Simulation summary

r2SCAN meta-GGA predicts that tetragonal ScMg₂ZrCu₂Au₂ (P-4m2, tetragonal) has a states at the Fermi level of 0.59 per eV per atom.

r2SCAN meta-GGA predicts that monoclinic U₃Ni₂P₄ (C2/m, monoclinic) has a states at the Fermi level of 0.73 per eV per atom.

r2SCAN meta-GGA gives monoclinic La₂NiPt (P2₁/m, monoclinic) a states at the Fermi level of 0.78 per eV per atom.

r2SCAN meta-GGA predicts that tetragonal Sc₂BiN (P4/nmm, tetragonal) has a states at the Fermi level of 0.096 per eV per atom.

r2SCAN meta-GGA predicts that monoclinic ZnIn₅ (C2/m, monoclinic) has a states at the Fermi level of 0.42 per eV per atom.

r2SCAN meta-GGA predicts that rhombohedral PdAuS₂ (R-3m, rhombohedral) has a states at the Fermi level of 0.56 per eV per atom.

r2SCAN meta-GGA predicts that monoclinic Cr₂Rh₃Pt₄ (C2/m, monoclinic) has a states at the Fermi level of 1.11 per eV per atom.

r2SCAN meta-GGA gives TiIrGa (P-62m) a states at the Fermi level of 0.14 per eV per atom.

r2SCAN meta-GGA predicts that cubic HfZrTa₄ (F-43m, cubic) has a states at the Fermi level of 1.89 per eV per atom.

r2SCAN meta-GGA predicts that Ca2Zn7Ga (P-4m2) has a states at the Fermi level of 0.39 per eV per atom.

r2SCAN meta-GGA predicts that cubic WAl (Fd-3m, cubic) has a states at the Fermi level of 0.18 per eV per atom.

r2SCAN meta-GGA predicts that orthorhombic LaRhAl (Pnma, orthorhombic) has a states at the Fermi level of 0.54 per eV per atom.

r2SCAN meta-GGA predicts that rhombohedral SrRhCu₂ (R3m, rhombohedral) has a states at the Fermi level of 0.46 per eV per atom.

r2SCAN meta-GGA predicts that orthorhombic LaAg₂ (Imma, orthorhombic) has a states at the Fermi level of 0.80 per eV per atom.

r2SCAN meta-GGA predicts that Ag2SnSb (C2/m) has a states at the Fermi level of 0.31 per eV per atom.

r2SCAN meta-GGA predicts that full-Heusler Li₂CaSn has a states at the Fermi level of 0.021 per eV per atom.

r2SCAN meta-GGA gives Ti2MnCo3 (Cmmm) a states at the Fermi level of 0.31 per eV per atom.

r2SCAN meta-GGA gives orthorhombic BaPt₂Al₅ (Immm, orthorhombic) a states at the Fermi level of 0.27 per eV per atom.

r2SCAN meta-GGA gives monoclinic TiMo₂C₂ (C2/c, monoclinic) a states at the Fermi level of 0.42 per eV per atom.

r2SCAN meta-GGA gives rhombohedral LaCoZn₂ (R3m, rhombohedral) a states at the Fermi level of 0.62 per eV per atom.

r2SCAN meta-GGA predicts that tetragonal Ca₂Rh₃IrGe₄ (P-4m2, tetragonal) has a states at the Fermi level of 0.27 per eV per atom.

r2SCAN meta-GGA predicts that tetragonal Ir₃GaAl₂ (P4/mmm, tetragonal) has a states at the Fermi level of 0.22 per eV per atom.

r2SCAN meta-GGA predicts that orthorhombic Ta₆W₅Fe (Immm, orthorhombic) has a states at the Fermi level of 0.53 per eV per atom.

r²SCAN+rVV10 predicts that trigonal Ba₂PdBi₆ (P-3m1, trigonal) has a states at the Fermi level of 0.76 per eV per atom.

r2SCAN meta-GGA predicts that monoclinic AuBiAs₂ (C2/m, monoclinic) has a states at the Fermi level of 0.30 per eV per atom.

r2SCAN meta-GGA gives Zr₂BS MAX phase a states at the Fermi level of 0.40 per eV per atom.

r2SCAN meta-GGA predicts that monoclinic IrGa (C2/m, monoclinic) has a states at the Fermi level of 0.22 per eV per atom.

r2SCAN meta-GGA predicts that tetragonal CeMg₂Si₂ (P4/mmm, tetragonal) has a states at the Fermi level of 0.51 per eV per atom.

r2SCAN meta-GGA predicts that tetragonal La₂MgNi₃Sn₄ (P-4m2, tetragonal) has a states at the Fermi level of 0.46 per eV per atom.

r²SCAN+rVV10 predicts that monoclinic In₃SnBi (C2/m, monoclinic) has a states at the Fermi level of 0.45 per eV per atom.

r2SCAN meta-GGA predicts that Y2Rh3Al9 (Cmcm) has a states at the Fermi level of 0.33 per eV per atom.

r2SCAN meta-GGA gives orthorhombic Ta₂Ru₃Pd₃ (Pmmm, orthorhombic) a states at the Fermi level of 0.61 per eV per atom.